Calculated properties

| Crystal | Space group | System | Theory | E$_{form}$ [eV atom⁻¹] |
|---|---|---|---|---|
| ZrNbMoS$_{5}$ (zirconium niobium molybdenum sulfide) | No. 36 | - | r2SCAN+rVV10 | -1.34 |
| NaLiCuOF$_{2}$ | No. 2 | - | r2SCAN | -2.25 |
| ScIn$_{3}$S$_{6}$ (scandium indium sulfide) | No. 141 | - | r2SCAN+rVV10 | -1.11 |
| BaPdSc$_{2}$O$_{6}$ (barium palladium scandium oxide) | No. 62 | - | r2SCAN | -2.66 |
| La2ZrO5 | Pbam | no spin | r2SCAN | -3.69 |
| Mg3NiSb | R3m | - | r2SCAN+rVV10 | -0.24 |
| GaHfN$_{2}$ (gallium hafnium nitride) | No. 166 | - | r2SCAN | -0.91 |
| Nb2VO5 | P21/c | - | r2SCAN+U | -2.67 |
| Al2RuO6 | Pbcn | - | r2SCAN | -2.19 |
| BeAl2Ge2As4 | P-4 | - | r2SCAN+rVV10 | -0.36 |
| Sc$_{2}$InN$_{3}$ (scandium indium nitride) | No. 129 | treated as non-magnetic | r2SCAN | -1.37 |
| LiCo6P4 | P-6m2 | - | r2SCAN | -0.56 |
| IrCuZn$_{3}$ intermetallic | No. 65 | - | r2SCAN | -0.20 |
| CuLa2SiN4 | P1 | - | r2SCAN | -1.14 |
| TbZrVO$_{6}$ (terbium zirconium vanadium oxide) | No. 13 | - | r2SCAN | -3.41 |
| Sr$_{2}$Cu$_{3}$O$_{5}$ (strontium copper oxide) | No. 71 | - | r2SCAN+U | -1.72 |
| La3MoO6 | P-1 | - | r2SCAN | -3.28 |
| MoCoSi (molybdenum cobalt silicide) | No. 63 | - | r2SCAN | -0.42 |
| MgMo$_{2}$Se$_{7}$ (magnesium molybdenum selenide) | No. 4 | - | r2SCAN+rVV10 | -0.70 |
| Ta$_{3}$Pt$_{4}$C (tantalum platinum carbide) | No. 176 | - | r2SCAN | -0.57 |
| BaIn$_{2}$RuO$_{6}$ (barium indium ruthenium oxide) | No. 12 | - | r2SCAN | -1.83 |
| In$_{4}$WO$_{5}$ (indium tungsten oxide) | No. 12 | - | r2SCAN | -1.46 |
| La$_{3}$ZrS$_{5}$ (lanthanum zirconium sulfide) | No. 38 | treated as non-magnetic | r2SCAN+rVV10 | -2.33 |
| MnTcF$_{6}$ (manganese technetium fluoride) | No. 31 | - | r2SCAN+U | -2.67 |
| MgMo2O4 | Ima2 | - | r2SCAN+U | -2.25 |
| Nb$_{2}$Rh$_{2}$B$_{3}$ (niobium rhodium boride) | No. 62 | - | r2SCAN | -0.55 |
| AlVO$_{3}$ (aluminum vanadium oxide) | No. 148 | - | r2SCAN | -2.95 |
| HfTi$_{2}$O$_{5}$ (hafnium titanium oxide) | No. 14 | - | HSE06 | -3.23 |
| SbAs (antimony arsenide) | No. 12 | - | r2SCAN+rVV10 | 0.02 |
| Sc4ZrO2N4 | C2/m | - | r2SCAN | -2.46 |
| Ba4Mo2ReO12 | R-3m | - | r2SCAN+U | -2.63 |
| LaTa$_{2}$NbN$_{6}$ (lanthanum tantalum niobium nitride) | No. 119 | - | r2SCAN | -1.21 |